First-principles data

Bi3Ca5 in P63/mcm; r²SCAN+rVV10; plasma frequency ω_p 0.76 eV; root-mean-square Fermi velocity 2.49 ×10⁵ m/s; figure of merit ρ_0λ 234 ×10⁻¹⁶ Ω m²; lowest free-carrier plasma energy 0.51 eV; plasma frequency along the direction where it is highest 1.10 eV; figure of merit ρλ along the optimal transport axis 116 ×10⁻¹⁶ Ω m²